First-principles data

| Compound | Space group | System | Method | Remark | Result |
|---|---|---|---|---|---|
| intermetallic Ni2Cu3 | I4/mmm | (110) facet, 7.0 Å thick film | MACE-MPA-0 (machine-learned potential) | - | surface formation energy 1.77 J m⁻² |
| intermetallic PdAu | Pm-3m | (110) facet, 11.4 Å thick film | rev-vdW-DF2 | doubtful: it includes the strain energy of another functional's geometry | surface formation energy 1.48 J m⁻² |
| intermetallic IrCoAl2 | Fm-3m | - | PBEsol | - | density of states within about 0.2 eV of the Fermi energy 0.395 states/eV per atom; Fermi velocity averaged over the Fermi surface 3.474 10⁵ m/s |
| InScSi2O7 | C2 | N_O defect (site 3 of 4), 14.3% N-doped | B3LYP | - | calculated energy gap between occupied and unoccupied states 2.734 eV; cell spin magnetic moment 1 μ_B; largest local spin magnetic moment μ_spin 0.557 μ_B |